PET-OMat-S (machine-learned potential) run on Nb3CN2 [Immm], neutral Nb vacancy (site 1 of 2), 30-atom cell, from the pure elements finished: E_form = 1.7 eV
PBEsol run on Ca2PtSr [Pnma], neutral strontium-site vacancy, 32-atom cell, from the pure elements (remark: doubtful) finished: E_form = 1.7 eV